First-principles data

Calculations on the gas-phase reaction SiMe3(CH2Ph) → SiMe3 + CH2Ph with a collision-limit estimate on PBE0-D3(BJ) (remark: not checked against measurements) yield a log₁₀ of the upper-bound high-pressure-limit rate coefficient in s⁻¹ at 200 °C of -15.6, a log₁₀ of the upper-bound high-pressure-limit rate coefficient in s⁻¹ at 300 °C of -9.4 and a log₁₀ of the upper-bound high-pressure-limit rate coefficient in s⁻¹ at 400 °C of -5.0.
With a collision-limit estimate on r2SCAN-D4//PBE0-D3(BJ), we obtain for the gas-phase reaction CrO2(OEt)2 → CrO2(OEt) + OEt (remark: not checked against measurements) a log₁₀ of the upper-bound high-pressure-limit rate coefficient in s⁻¹ at 200 °C of -14.8, a log₁₀ of the upper-bound high-pressure-limit rate coefficient in s⁻¹ at 300 °C of -8.6 and a log₁₀ of the upper-bound high-pressure-limit rate coefficient in s⁻¹ at 400 °C of -4.2.
With a collision-limit estimate on PBE0-D3(BJ), we obtain for the gas-phase reaction SiH3(NH2) → SiH3 + NH2 (remark: not checked against measurements) a log₁₀ of the upper-bound high-pressure-limit rate coefficient in s⁻¹ at 200 °C of -27.6, a log₁₀ of the upper-bound high-pressure-limit rate coefficient in s⁻¹ at 300 °C of -19.7 and a log₁₀ of the upper-bound high-pressure-limit rate coefficient in s⁻¹ at 400 °C of -14.2.
With a collision-limit estimate on PBE0-D3(BJ), we obtain for the gas-phase reaction SnF4 → SnF3 + F (remark: not checked against measurements) a log₁₀ of the upper-bound high-pressure-limit rate coefficient in s⁻¹ at 200 °C of -29.5, a log₁₀ of the upper-bound high-pressure-limit rate coefficient in s⁻¹ at 300 °C of -21.3 and a log₁₀ of the upper-bound high-pressure-limit rate coefficient in s⁻¹ at 400 °C of -15.5.